compound; symmetry; case; theory; remark; ω_max(Γ) [cm-1]
N2H8AtCl; F-43m, #216; at 1.5 GPa; r2SCAN; without LO-TO splitting; 3270
MoHfN2; Pnnm, #58; -; PET-MAD-S 1.6 (machine-learned potential); without LO-TO splitting; 624